crystal	symmetry	functional	energy of mixing from Ca2Rh3Mg and Sr2Rh3Mg in the R-3m structure [meV/atom]
SrCaRh3Mg	R3m	BEEF-vdW	7.398